DFT results

monoclinic Na3Li3Cl4Br2 [C2/m]; GGA-PBEsol; mean Li–neighbor distance (6 nearest neighbors) 2.682 Å; mean Na–neighbor distance (6 nearest neighbors) 2.798 Å